{"compound": "ordered SnTeSe0.5S0.5", "space_group": "Pm", "method": "DFT-HSE06", "remark": "doubtful: it includes the strain energy of another functional's geometry", "E_form [eV per atom]": -0.20}
{"compound": "CaCd3Zn", "space_group": "I4mm", "method": "AM05", "E_form [eV per atom]": -0.18}
{"compound": "Ge2BiSbSe6", "space_group": "R3", "method": "optPBE-vdW", "E_form [eV per atom]": -0.30}
{"compound": "TiPtPd2", "space_group": "P4/mmm", "method": "DFT-r2SCAN", "E_form [eV per atom]": -0.77}
{"compound": "MgCdSnS3", "space_group": "P3m1", "method": "PET-OMat-S (machine-learned potential)", "E_form [eV per atom]": -0.75}
{"compound": "Cu2In", "space_group": "P4/nmm", "method": "DFT-PBEsol", "E_form [eV per atom]": 0.05, "measured": "Cu2In (η, P63/mmc): formation enthalpy -24 kJ/mol"}
{"compound": "ordered In2.5Ga0.5N2As", "space_group": "P1", "method": "DFT-HSE06", "E_form [eV per atom]": 0.03}
{"compound": "ScGa2Al3", "space_group": "P-4m2", "method": "SevenNet-0 (machine-learned potential)", "E_form [eV per atom]": -0.25}
{"compound": "Pt4Pd3Au5", "space_group": "Cm", "method": "DFT-HSE06", "E_form [eV per atom]": -0.05}
{"compound": "Mg6AgSn", "space_group": "P4/mmm", "method": "SevenNet-l3i5 (machine-learned potential)", "E_form [eV per atom]": -0.10}
{"compound": "Ga2Te5", "space_group": "C2/m", "method": "r2SCAN+D3(BJ)", "E_form [eV per atom]": -0.28}
{"compound": "RbNa4CuO2Se", "space_group": "P4/mmm", "method": "DFT-HSE06", "E_form [eV per atom]": -1.12}
{"compound": "Mg3Hg2ZnS6", "space_group": "P3m1", "method": "optB88-vdW", "remark": "doubtful: it includes the strain energy of another functional's geometry", "E_form [eV per atom]": -1.03}
{"compound": "Sc2YN3", "space_group": "Cmcm", "method": "PET-OMat-S (machine-learned potential)", "E_form [eV per atom]": -1.85}
{"compound": "NbV2C2", "space_group": "R-3m", "method": "DFT-r2SCAN", "E_form [eV per atom]": -0.62}
{"compound": "YScGe2", "space_group": "Amm2", "method": "SevenNet-0 (machine-learned potential)", "E_form [eV per atom]": -0.87}
{"compound": "Y3Ni2Au", "space_group": "P4/mmm", "method": "BEEF-vdW", "E_form [eV per atom]": -0.55}
{"compound": "Ag2LiAsTe4", "space_group": "I-4", "method": "DFT-r2SCAN", "E_form [eV per atom]": -0.19}
{"compound": "ordered Ga0.25In0.75As0.75Sb0.25", "space_group": "Cm", "method": "DFT-PBEsol", "E_form [eV per atom]": -0.18}
{"compound": "MgPd5", "space_group": "P-62m", "method": "DFT-HSE06", "E_form [eV per atom]": -0.41}
{"compound": "Cd2MnS3", "space_group": "P63mc", "method": "vdW-DF-cx", "remark": "not the ground state; doubtful: it includes the strain energy of another functional's geometry", "E_form [eV per atom]": -0.64}
{"compound": "TiRu3O8", "space_group": "Immm", "method": "DFT-PBEsol", "E_form [eV per atom]": -1.57}
{"compound": "BaNbNO2", "space_group": "P4mm", "method": "RPA@r2SCAN", "E_form [eV per atom]": -2.44}
{"compound": "ordered Sc0.25In0.5Al0.25N", "space_group": "Cmmm", "method": "DFT-PBEsol", "E_form [eV per atom]": -0.66}
{"compound": "RhAl3", "space_group": "Cmcm", "method": "DFT-HSE06", "E_form [eV per atom]": -0.65}
{"compound": "AgLiSn2Br6", "space_group": "R3", "method": "DFT-r2SCAN", "E_form [eV per atom]": -1.03}
{"compound": "IrZnCuGa", "space_group": "F-43m", "method": "PET-OMAD-S (machine-learned potential)", "E_form [eV per atom]": -0.14}
{"compound": "HfPtZn2", "space_group": "F-43m", "method": "DFT-HSE06", "E_form [eV per atom]": -0.65}
{"compound": "In2AlP2As", "space_group": "P3m1", "method": "DFT-PBEsol", "E_form [eV per atom]": -0.29}
{"compound": "MgCu2SiSe4", "space_group": "I-42m", "method": "BEEF-vdW", "E_form [eV per atom]": -0.53}
{"compound": "AgAuIn2Te4", "space_group": "Fmm2", "method": "mBEEF", "E_form [eV per atom]": -0.36}
{"compound": "ZrS2Br2", "space_group": "C2/m", "method": "r2SCAN+D3(BJ)-ATM", "E_form [eV per atom]": -1.53}